Calculated properties

Crystal; System; Method; Remark; Binding energy (positive if bound) relative to interstitial H 4.7 Å into the amorphous Al2O3 (Fermi level at mid-gap of amorphous ZrO2) [eV]
O vacancy with added H near the amorphous ZrO₂/amorphous Al₂O₃ interface; at a depth of 5.2 Å in amorphous Al₂O₃ from interface 1; r2SCAN; "one site in one model; binding against interstitial H probably comes from the glass's unlike sites, not an attraction; includes a wider rearrangement of the stack; not checked against measurements"; 1.54